Computed values

We ran r2SCAN meta-GGA on Sc7Sb [Fm-3m] and found that its plasma energy is 2.37 eV, its Fermi-surface rms average of vF is 2.26 ×10⁵ m/s, its ρ·λ is 22.0 ×10⁻¹⁶ Ω m² and its charge-current spin polarization Pj is 32 %.
We ran r2SCAN meta-GGA on YRh2Bi2 [Pmmn] and found that its plasma energy is 3.71 eV, its Fermi-surface rms average of vF is 4.80 ×10⁵ m/s, its ρ·λ is 18.8 ×10⁻¹⁶ Ω m², its lowest free-carrier plasma energy is 2.36 eV, its largest principal plasma frequency is 4.50 eV and its ρ × λ (best axis) is 13.0 ×10⁻¹⁶ Ω m².
When U3NaK4O12 [Im-3m] is calculated with r2SCAN meta-GGA, the plasma energy is 0.52 eV, the Fermi-surface rms average of vF is 0.47 ×10⁵ m/s, the ρ·λ is 102 ×10⁻¹⁶ Ω m² and the charge-current spin polarization Pj is -100 %.
We ran r2SCAN meta-GGA on Ga2ZnCu4Ti [P4/mmm] and found that its plasma energy is 4.91 eV, its Fermi-surface rms average of vF is 6.10 ×10⁵ m/s, its ρ·λ is 13.0 ×10⁻¹⁶ Ω m², its lowest free-carrier plasma energy is 3.94 eV, its largest principal plasma frequency is 5.33 eV and its ρ × λ (best axis) is 11.3 ×10⁻¹⁶ Ω m².
When RhCaSi4 [C2/m] is calculated with r2SCAN meta-GGA, the plasma energy is 3.73 eV, the Fermi-surface rms average of vF is 5.63 ×10⁵ m/s, the ρ·λ is 21.0 ×10⁻¹⁶ Ω m², the lowest free-carrier plasma energy is 2.86 eV, the largest principal plasma frequency is 4.17 eV and the ρ × λ (best axis) is 16.7 ×10⁻¹⁶ Ω m².
When IrNi2Ba [R-3m] is calculated with r2SCAN meta-GGA, the plasma energy is 3.08 eV, the Fermi-surface rms average of vF is 2.21 ×10⁵ m/s, the ρ·λ is 19.1 ×10⁻¹⁶ Ω m², the lowest free-carrier plasma energy is 1.33 eV, the largest principal plasma frequency is 3.66 eV and the ρ × λ (best axis) is 13.5 ×10⁻¹⁶ Ω m².
We ran r2SCAN meta-GGA on alpha-Al2BaGe2 and found that its plasma energy is 0.75 eV, its Fermi-surface rms average of vF is 3.15 ×10⁵ m/s, its ρ·λ is 291 ×10⁻¹⁶ Ω m², its lowest free-carrier plasma energy is 0.43 eV, its largest principal plasma frequency is 1.03 eV and its ρ × λ (best axis) is 169 ×10⁻¹⁶ Ω m².
We ran r2SCAN meta-GGA on Ag4Sc5La [P4/mmm] and found that its plasma energy is 4.03 eV, its Fermi-surface rms average of vF is 4.02 ×10⁵ m/s, its ρ·λ is 12.8 ×10⁻¹⁶ Ω m², its lowest free-carrier plasma energy is 2.61 eV, its largest principal plasma frequency is 4.57 eV and its ρ × λ (best axis) is 10.1 ×10⁻¹⁶ Ω m².
We ran r2SCAN meta-GGA on Y3Ni8Sn [R3m] and found that its plasma energy is 2.34 eV, its Fermi-surface rms average of vF is 1.95 ×10⁵ m/s, its ρ·λ is 19.1 ×10⁻¹⁶ Ω m², its lowest free-carrier plasma energy is 1.94 eV, its largest principal plasma frequency is 2.51 eV and its ρ × λ (best axis) is 17.0 ×10⁻¹⁶ Ω m².
We ran r2SCAN meta-GGA on NiCo3Mn4 [I4/mmm] and found that its plasma energy is 4.06 eV, its Fermi-surface rms average of vF is 2.93 ×10⁵ m/s, its ρ·λ is 10.4 ×10⁻¹⁶ Ω m², its lowest free-carrier plasma energy is 3.92 eV, its largest principal plasma frequency is 4.13 eV and its ρ × λ (best axis) is 10.1 ×10⁻¹⁶ Ω m².
When YCu2Al5 [Immm] is calculated with r2SCAN meta-GGA, the plasma energy is 4.78 eV, the Fermi-surface rms average of vF is 7.47 ×10⁵ m/s, the ρ·λ is 17.0 ×10⁻¹⁶ Ω m², the lowest free-carrier plasma energy is 4.26 eV, the largest principal plasma frequency is 5.33 eV and the ρ × λ (best axis) is 14.1 ×10⁻¹⁶ Ω m².
When GaRu4Sc5 [P4/mmm] is calculated with r2SCAN meta-GGA, the plasma energy is 5.68 eV, the Fermi-surface rms average of vF is 6.23 ×10⁵ m/s, the ρ·λ is 10.1 ×10⁻¹⁶ Ω m², the lowest free-carrier plasma energy is 4.61 eV, the largest principal plasma frequency is 6.15 eV and the ρ × λ (best axis) is 8.60 ×10⁻¹⁶ Ω m².